At the DFT (PBE) level, alpha-quartz SiO2 shows a structural energy difference relative to the C2/c form of 5.26 meV/atom.